DFT results

| Crystal | Space group | Functional | Calculated lowest direct bandgap [eV] |
|---|---|---|---|
| HfNiPb | F-43m | DFT-PBEsol | 1.136 |